Simulation summary

The reaction [C4H9S]* + MoCl5 → Cl* + [C4H9S]MoCl4 at a full inhibitor layer of butanethiol (bound by BuSH → C4H9S* + ½ H2; 5.7 per nm²) on bare ruthenium(0001) (1.57 nm² surface unit cell) was studied in r2SCAN+rVV10, where its Bader charge on the reacting Ru atom in the transition state equals 0.12 e, its Bader charge on the reacting S atom in the transition state equals -0.35 e, its Bader charge on the reacting Mo atom in the transition state equals 1.61 e and its Bader charge on the reacting Cl atom in the transition state equals -0.56 e.